formula; space group; theory; result
Zn5Ir4; No. 139; r²SCAN; formation enthalpy -0.16 eV atom⁻¹
MnAg3Na3Cl8; No. 166; r²SCAN+U; "ab-plane effective electron mass 0.39 m_e; c-axis electron effective mass 0.44 m_e"